## hexagonal BaNa4CS [P-6m2, No. 187], on the lattice of Na4SrCS
PBEsol results
density of states within about 0.2 eV of the Fermi level: 0.456 states/eV per atom

## rhombohedral W2Hf2C3 [R-3m, No. 166], +1.5% uniaxial strain along [0001]
WC results
density of states within about 0.2 eV of the Fermi level: 0.474 states/eV per atom